CaLaAlO4 (100) (I4mm, No. 107) (5.6 Å film) was studied in vdW-DF-C09, where its ionization potential (IP) equals 3.88 eV.